| compound | case | functional | remark | result |
|---|---|---|---|---|
| hydroxylated monoclinic ZrO2(-111), with 4.5 bridging OH per nm² | reaction HfCp(OMe)3 → Hf(C5H5)(OMe)2* + OMe* (with one of the surface's OH pulled off it and onto the Hf; HfCp(OMe)3 = (cyclopentadienyl)trimethoxohafnium), 1.33 nm² cell, gas at 10 Pa | transition-state theory on rev-vdW-DF2//r2SCAN+rVV10 | this method missed its lab check on sticking probabilities; includes a rearrangement of the surface; the product can fall back, so it assumes a further step that takes 1 s; the product is barely a minimum; with estimated vibrations | log10(r_net / s⁻¹) per site at 150 °C, competing reactions neglected -10.4; log10(r_net / s⁻¹) per site at 250 °C, competing reactions neglected -8.2; log10(r_net / s⁻¹) per site at 350 °C, competing reactions neglected -6.7; log10(r_net / s⁻¹) per site at 450 °C, competing reactions neglected -5.8 |
| InGaZnO₄ with an amorphous structure | Ga atom (bonded to 4 O; to 5 O without the defect; 2.30 Å from the defect) at an O vacancy (charge 0; the missing O was bonded to 2 Ga and 1 Zn; nearest metals Ga at 2.3 Å, Zn at 2.7 Å, Ga at 3.1 Å, Ga at 3.2 Å and Zn at 3.5 Å) | LAK on r2SCAN geometries | such values missed their lab check; a learned potential made the glass; includes a lasting rearrangement of the glass | ⁷¹Ga quadrupolar coupling constant C_Q 52.9 MHz |